Calculations on the (010) surface of RhNi3Si2 (Pmc21) (20.7 Å film) with r²SCAN yield a calculated band-gap energy of 0.0 eV.

With PET-OMat-S (machine-learned potential), we obtain for monoclinic Nb3WMo2 (Cm) (remark: without LO-TO splitting) an ω_max(Γ) of 245 cm^-1.